[SOGGA] In2GaAlN4 in P-42m, #111, neutral antisite Al on the In sublattice, pure-element reservoirs, 32-atom supercell: E_form = -2.70 eV
[r²SCAN] Mg2Cu in Fddd, (010) surface, 8.9 Å film: D(E) averaged from about 0.2 eV below to about 0.2 eV above EF = 0.382 states/eV per atom
[PBEsol] Ag2ClBr in I-42d, (110) surface, 8.5 Å film: E_vac − E_VBM = 6.39 eV
[r²SCAN] HfCoNiIn in F-43m: volume per atom = 15.3 Å³ per atom
[r²SCAN+SOC] D88 pentatitanium trisilicide, substitutional Cd on the Si site, 1 out of 12: D(E) averaged from about 0.4 eV below to about 0.4 eV above EF = 0.666 states/eV per atom
[LDA] CaRh2Ge2 in I4/mmm, #139: D(E) averaged from about 0.4 eV below to about 0.4 eV above EF = 0.366 states/eV per atom
[PBEsol] Cs5AuAsP in R3m, #160: polycrystalline P-wave velocity = 2.245 km/s, transverse sound velocity vt of the polycrystalline aggregate = 1.134 km/s, Debye temperature from elastic constants = 113.2 K
[HSE06] Zr2Pt2Ga(010) surface in C2/c, #15, 11.2 Å slab (remark: doubtful: it includes the strain energy of another functional's geometry): surface energy per unit area = 1.84 J/m²
[vdW-DF3-opt2] K2NaTiOF5 in I4mm, #107, neutral antisite Na on the K sublattice, supercell size: 30 atoms: calculated width of the largest electronic gap close to EF = 3.933 eV, calculated energy gap between occupied and unoccupied states = 3.933 eV
[HSE06] Na2ThP2 in P-3m1, #164, substitutional As on the P site, 1 out of 18: calculated width of the largest electronic gap close to EF = 2.005 eV, calculated energy gap between occupied and unoccupied states = 2.005 eV
[SevenNet-l3i5 (machine-learned potential)] CsMg4As3 in P4/mmm, #123, substitutional S on the As site (8-fold site), 1 out of 12: ΔE_sub = -1.04 eV
[PBEsol] W3MoGe2Si6 in C2/m, Al substituting for Si (next to 3 Mo, 5 Si and 2 W), 1 in 18: ΔE_sub = 0.19 eV
[PET-OMAD-S+D3(BJ) (machine-learned potential)] BaSrSI2 in P1, #1: K0 = 23 GPa
[rev-vdW-DF2] SnHgS2 in P-3m1, #164: volume per atom = 26.5 Å³ per atom
[AM05] SrPtZn in Pnma, #62: volume per atom = 21.4 Å³ per atom
[PBEsol] WAl3 in C2/m, #12, substitutional Zr on the W site (11-fold site), with 6.25% zirconium: D(E) averaged from about 0.4 eV below to about 0.4 eV above EF = 0.257 states/eV per atom